Zr3Zn4In2 [C2/m], (001) surface, 14.7 Å film
functional: GGA-PBEsol
γ_surf: 1.43 J m⁻²

tetragonal Pt3IrZr2Si4 [No. 115]
functional: DFT-LDA
near-Fermi-level density of states (DOS, window half-width ≈ 0.4 eV): 0.250 states/eV per atom

orthorhombic ZrHfBa3O7 [No. 63]
functional: r²SCAN
remark: doubtful
harmonic mean of the directional hole effective masses: 1.478 m₀

Pb4CdSTe4 [R-3m], (11-20) surface, 4.4 Å film
functional: r2SCAN+rVV10
remark: doubtful: it includes the strain energy of another functional's geometry
γ_surf: 0.29 J m⁻²

triclinic In2AgPo3At [No. 1], aluminum substituting for indium (next to 4 Po), 1 in 8
functional: optB88-vdW
remark: doubtful: it includes the strain energy of another functional's geometry
substitutional energy: -0.27 eV

Li2PtAl [F-43m], (110) surface, 8.5 Å film
functional: HSE12s
near-Fermi-level density of states (DOS, window half-width ≈ 0.2 eV): 0.320 states/eV per atom

tetragonal Pt5MgP [No. 123]
functional: SCAN
near-Fermi-level density of states (DOS, window half-width ≈ 0.4 eV): 0.374 states/eV per atom

LaTaGe [P4/nmm]
functional: HSE
near-Fermi-level density of states (DOS, window half-width ≈ 0.4 eV): 0.575 states/eV per atom

tetragonal Cu7Ag [No. 139], (100) surface, 9.1 Å film
functional: HSE
near-Fermi-level density of states (DOS, window half-width ≈ 0.2 eV): 0.216 states/eV per atom

monoclinic Bi3Cs3S3TeSe2 [No. 8]
functional: HSE
shear modulus (VRH average): 17.61 GPa
Hill Young's modulus EH: 43.25 GPa
mixing energy relative to CsBiSTe and CsBiSSe in the R3m structure: 5.458 meV/atom
Poisson's ratio (Voigt–Reuss–Hill average): 0.228
longitudinal acoustic velocity (polycrystalline average): 2.935 km s⁻¹
speed of sound (shear waves, polycrystal): 1.742 km s⁻¹

orthorhombic nickel monosilicide [No. 59]
functional: BLYP
near-Fermi-level density of states (DOS, window half-width ≈ 0.4 eV): 0.282 states/eV per atom

Rh2Cu2Zn3 [R-3m], (0001) surface, 18.1 Å film
functional: HSE
computed band gap: 0.00 eV

tetragonal GaPtSi [No. 129]
functional: MACE-MPA-0 (machine-learned potential)
min. optical phonon freq. at Γ (imag. as negative): 73.89 cm-1

tetragonal Zn3La2Ba [No. 123], neutral zinc-site vacancy (14-fold site), 24-atom cell
functional: r²SCAN
average outward breathing displacement of the defect's nearest neighbours: 0.006 Å
maximum host-atom displacement: 0.046 Å

tetragonal ordered Mg0.8Zn0.2Cu [No. 123]
functional: HSE
remark: doubtful: it includes the strain energy of another functional's geometry
E_f: -0.10 eV per atom

orthorhombic Rh4Ir5 [No. 71], (001) surface, 5.7 Å film
functional: GGA-PBEsol
γ_surf: 3.22 J m⁻²

RbMg4Sb3 [R-3m], Bi substituting for Mg (4-fold site), 1 in 16
functional: HSE12
computed maximum bandgap in the neighbourhood of the Fermi energy: 0.735 eV
computed E_LUMO − E_HOMO: 0.000 eV
total magnetic moment per cell: 1 μB
maximum local spin moment: 0.224 μB

tetragonal LaMgSi2 [No. 141], (110) surface, 6.0 Å film
functional: r²SCAN
γ_surf: 1.06 J m⁻²

orthorhombic NiFeB [No. 46]
functional: DFT-LDA
magnetic moment: 0.67 Bohr magnetons per atom

CuPt2Hf, thin film exposing the (100) face, about 8 Å thick ({110} on the underlying tetragonal axes), with Li for the outermost Cu
functional: HSE
near-Fermi-level density of states (DOS, window half-width ≈ 0.2 eV): 0.608 states/eV per atom

orthorhombic silver nitrate [No. 18]
functional: AM05
computed maximum bandgap in the neighbourhood of the Fermi energy: 2.047 eV
computed E_LUMO − E_HOMO: 2.047 eV

rhombohedral ZnLiPdBa [No. 160]
functional: GGA-PBEsol
near-Fermi-level density of states (DOS, window half-width ≈ 0.4 eV): 0.562 states/eV per atom

hexagonal PtHf6Se2 [No. 189], (10-10) surface, 19.2 Å film
functional: HISS
remark: doubtful: it includes the strain energy of another functional's geometry
γ_surf: 1.20 J m⁻²

tetragonal Co8W [No. 139], (001) surface, 7.0 Å film
functional: HSE
remark: doubtful: it includes the strain energy of another functional's geometry
γ_surf: 1.99 J m⁻²